Calculated properties

interstitial O near the interface of amorphous SiO2 on amorphous InGaZnO4 (model 2), 1.1 Å into the amorphous SiO2 from interface 2, bonded to 1 In + 1 O at charge +1, bonded to 3 In at charge -2 by DFT (r2SCAN) (remark: one site in one model; the glass itself may hold the carrier; includes a wider rearrangement of the stack; the defect moves or rebonds away from this site; the same calculation in HSE06 missed its lab check) → trap energy E_T − E_V for the 0/-2 transition, with respect to the a-InGaZnO₄ valence band 0.89 eV
V_Ga + 2H complex near the amorphous Al₂O₃/amorphous InGaZnO₄ interface, 2.2 Å into the amorphous InGaZnO4 from interface 1 by DFT (r2SCAN) (remark: one site in one model; a metastable level in HSE06; the glass itself may hold the carrier; includes a wider rearrangement of the stack; the same calculation in HSE06 missed its lab check) → trap energy E_T − E_V for the +3/+2 transition, with respect to the a-InGaZnO₄ valence band 0.24 eV, trap energy E_T − E_V for the +1/0 transition, with respect to the a-InGaZnO₄ valence band 0.86 eV